DFT results

At the r2SCAN+rVV10 level, MgCdSe$_{2}$ [P-4m2] shows an EFG tensor eigenvalue V$_{zz}$ for Se of -6.71 ×10²¹ V/m² and an electric field gradient asymmetry η at the selenium nucleus of 0.86.
According to r2SCAN, LaCu$_{3}$Al$_{2}$ [Cmcm] has an EFG tensor eigenvalue V$_{zz}$ for La of -4.36 ×10²¹ V/m², an electric field gradient asymmetry η at the lanthanum nucleus of 0.89, a La quadrupolar coupling constant C$_{Q}$ (absolute value) of 21.7 MHz, a highest nuclear quadrupole resonance frequency of lanthanum of 4.26 MHz, an EFG tensor eigenvalue V$_{zz}$ for Al of -0.71 ×10²¹ V/m² and an electric field gradient asymmetry η at the aluminum nucleus of 0.52.
At the r2SCAN level, Y$_{5}$Rh$_{2}$In [I4/mcm] shows an EFG tensor eigenvalue V$_{zz}$ for Rh of -5.27 ×10²¹ V/m², an electric field gradient asymmetry η at the rhodium nucleus of 0.05, an EFG tensor eigenvalue V$_{zz}$ for In of -1.81 ×10²¹ V/m², an electric field gradient asymmetry η at the indium nucleus of 0.00, an In quadrupolar coupling constant C$_{Q}$ (absolute value) of 33.7 MHz and a highest nuclear quadrupole resonance frequency of indium of 5.62 MHz.
According to r2SCAN, Sc4NCl6 [Pbam] has an EFG tensor eigenvalue V$_{zz}$ for N of 0.69 ×10²¹ V/m², an electric field gradient asymmetry η at the nitrogen nucleus of 0.82, a N quadrupolar coupling constant C$_{Q}$ (absolute value) of 0.339 MHz and a highest nuclear quadrupole resonance frequency of nitrogen of 0.324 MHz.
According to r2SCAN+rVV10, AgBiP$_{2}$Se$_{6}$ [R-3] has an EFG tensor eigenvalue V$_{zz}$ for Ag of -0.017 ×10²¹ V/m², an electric field gradient asymmetry η at the silver nucleus of 0.00, an EFG tensor eigenvalue V$_{zz}$ for Bi of 0.37 ×10²¹ V/m², an electric field gradient asymmetry η at the bismuth nucleus of 0.00, a Bi quadrupolar coupling constant C$_{Q}$ (absolute value) of 3.74 MHz and a highest nuclear quadrupole resonance frequency of bismuth of 0.623 MHz.
At the r2SCAN level, K$_{6}$PbO$_{5}$ [I4mm] shows an EFG tensor eigenvalue V$_{zz}$ for Pb of 1.80 ×10²¹ V/m² and an electric field gradient asymmetry η at the lead nucleus of 0.00.
According to r2SCAN, Ba5Mg4Ag [P4/mmm] has an EFG tensor eigenvalue V$_{zz}$ for Ag of -2.55 ×10²¹ V/m² and an electric field gradient asymmetry η at the silver nucleus of 0.00.
According to r2SCAN+rVV10, alpha-cesium antimony chloride [P-3m1] has an EFG tensor eigenvalue V$_{zz}$ for Sb of -5.43 ×10²¹ V/m², an electric field gradient asymmetry η at the antimony nucleus of 0.00, a Sb quadrupolar coupling constant C$_{Q}$ (absolute value) of 71.2 MHz and a highest nuclear quadrupole resonance frequency of antimony of 21.4 MHz.
At the r2SCAN+U level, LiPbPuBr$_{6}$ [P-31c] shows an EFG tensor eigenvalue V$_{zz}$ for Br of 14.0 ×10²¹ V/m², an electric field gradient asymmetry η at the bromine nucleus of 0.84, a Br quadrupolar coupling constant C$_{Q}$ (absolute value) of 105 MHz and a highest nuclear quadrupole resonance frequency of bromine of 58.2 MHz.
According to r2SCAN, Sr$_{2}$Pt$_{3}$CuSi$_{4}$ [P-4m2] has an EFG tensor eigenvalue V$_{zz}$ for Sr of 2.54 ×10²¹ V/m², an electric field gradient asymmetry η at the strontium nucleus of 0.48, a Sr quadrupolar coupling constant C$_{Q}$ (absolute value) of 18.7 MHz, a highest nuclear quadrupole resonance frequency of strontium of 3.07 MHz, an EFG tensor eigenvalue V$_{zz}$ for Cu of 1.05 ×10²¹ V/m² and an electric field gradient asymmetry η at the copper nucleus of 0.00.
According to r2SCAN, Au$_{8}$In$_{2}$Bi [P-1] has an EFG tensor eigenvalue V$_{zz}$ for In of 8.94 ×10²¹ V/m², an electric field gradient asymmetry η at the indium nucleus of 0.27, an In quadrupolar coupling constant C$_{Q}$ (absolute value) of 167 MHz, a highest nuclear quadrupole resonance frequency of indium of 27.6 MHz, an EFG tensor eigenvalue V$_{zz}$ for Bi of -23.3 ×10²¹ V/m² and an electric field gradient asymmetry η at the bismuth nucleus of 0.98.
According to r2SCAN, HfTiZnAl [P4mm] has an EFG tensor eigenvalue V$_{zz}$ for Hf of 9.61 ×10²¹ V/m², an electric field gradient asymmetry η at the hafnium nucleus of 0.00, a Hf quadrupolar coupling constant C$_{Q}$ (absolute value) of 783 MHz, a highest nuclear quadrupole resonance frequency of hafnium of 168 MHz, an EFG tensor eigenvalue V$_{zz}$ for Ti of 1.47 ×10²¹ V/m² and an electric field gradient asymmetry η at the titanium nucleus of 0.00.
At the r2SCAN+rVV10 level, LaAuBi$_{2}$ [I4/mmm] shows an EFG tensor eigenvalue V$_{zz}$ for La of -0.68 ×10²¹ V/m², an electric field gradient asymmetry η at the lanthanum nucleus of 0.00, a La quadrupolar coupling constant C$_{Q}$ (absolute value) of 3.41 MHz and a highest nuclear quadrupole resonance frequency of lanthanum of 0.730 MHz.
According to r2SCAN+rVV10, Tl2US4 [Pbam, No. 55] has an EFG tensor eigenvalue V$_{zz}$ for Tl of -5.54 ×10²¹ V/m² and an electric field gradient asymmetry η at the thallium nucleus of 0.46.
At the r2SCAN level, MgZr3Zn4 [I4/mmm] shows an EFG tensor eigenvalue V$_{zz}$ for Mg of 0.36 ×10²¹ V/m², an electric field gradient asymmetry η at the magnesium nucleus of 0.00, a Mg quadrupolar coupling constant C$_{Q}$ (absolute value) of 1.73 MHz, a highest nuclear quadrupole resonance frequency of magnesium of 0.520 MHz, an EFG tensor eigenvalue V$_{zz}$ for Zn of 2.14 ×10²¹ V/m² and an electric field gradient asymmetry η at the zinc nucleus of 0.58.
According to r2SCAN+rVV10, C$_{16}$H$_{16}$N$_{2}$O$_{2}$Pd [P2$_{1}$/c] has an EFG tensor eigenvalue V$_{zz}$ for N of -3.37 ×10²¹ V/m², an electric field gradient asymmetry η at the nitrogen nucleus of 0.72, a N quadrupolar coupling constant C$_{Q}$ (absolute value) of 1.67 MHz, a highest nuclear quadrupole resonance frequency of nitrogen of 1.55 MHz, an EFG tensor eigenvalue V$_{zz}$ for O of 11.1 ×10²¹ V/m² and an electric field gradient asymmetry η at the oxygen nucleus of 0.38.